Computed values

We ran rev-vdW-DF2 on Heusler ScPd2Al [No. 225] and found that its computed band gap is 0.00 eV.